| Formula | Symmetry | Theory | Result |
|---|---|---|---|
| Na₅InCl₈ | Cmmm | G0W0@r²SCAN (with r²SCAN's spin-orbit coupling added) | calculated min. direct gap (G0W0, incl. SOC) 7.25 eV; calculated G0W0+SOC direct–fundamental gap difference 0.10 eV |
| Cr3SeI4Cl3 | P3m1 | r²SCAN+rVV10 | site magnetic moment (max.) 2.86 μB; volume magnetization μ_0M 0.34 T; energy advantage of parallel spin alignment over the best alternative arrangement 2 meV per magnetic atom |
| Cu₂NiSiO₅ | C2/m | r²SCAN+U | calculated energy band gap 1.96 eV |
| (010)-oriented AgSn₂Te₃ surface | Immm | r2SCAN meta-GGA | γ_surf 0.24 J/m2 |